Calculated properties

Cu2Sn3 in P63/mmc by LDA -> mean density of states in a window of roughly ±0.2 eV centred on E<sub>F</sub> 0.411 states/eV per atom
TaWN<sub>2</sub> in P3m1, (11-20) surface, d<sub>slab</sub> = 4.5 Å by PBEsol (remark: doubtful: the cells may differ in a second way, such as a distortion that only some of them made, so their differences needn't come from the stated change) -> mean density of states in a window of roughly ±0.2 eV centred on E<sub>F</sub> 0.344 states/eV per atom